{"formula": "Ga1 O2 Pt1", "sg": "R-3m, rhombohedral", "xc": "phonons alone in r²SCAN, at 300 K", "mean free path of electrons at 300 K in r2SCAN [nm]": 42.0}
{"formula": "Lu1 P2 Ru2", "sg": "I4/mmm, tetragonal", "xc": "phonons alone in r²SCAN, at 300 K", "mean free path of electrons at 300 K in r2SCAN [nm]": 9.5}
{"formula": "NiPdZn2", "sg": "P4/mmm", "xc": "phonons alone in r²SCAN, at 300 K", "mean free path of electrons at 300 K in r2SCAN [nm]": 25.9}
{"formula": "H4 Pd4 Rh1 Sc1", "sg": "Cmmm, orthorhombic", "xc": "phonons alone in r²SCAN, at 300 K", "mean free path of electrons at 300 K in r2SCAN [nm]": 4.2}
{"formula": "Y2SiI", "sg": "P63/mmc", "xc": "phonons alone in r²SCAN, at 300 K", "mean free path of electrons at 300 K in r2SCAN [nm]": 6.6}
{"formula": "Ca1 La2 Po2 Sb1", "sg": "P-3m1, trigonal", "xc": "phonons alone in r²SCAN, at 300 K", "mean free path of electrons at 300 K in r2SCAN [nm]": 10.1}
{"formula": "LiMgPdZn", "sg": "F-43m", "xc": "phonons alone in r²SCAN, at 300 K", "mean free path of electrons at 300 K in r2SCAN [nm]": 13.9}
{"formula": "Sb2 Sc1 Y1", "sg": "R-3m, rhombohedral", "xc": "phonons alone in r²SCAN, at 300 K", "mean free path of electrons at 300 K in r2SCAN [nm]": 31.9}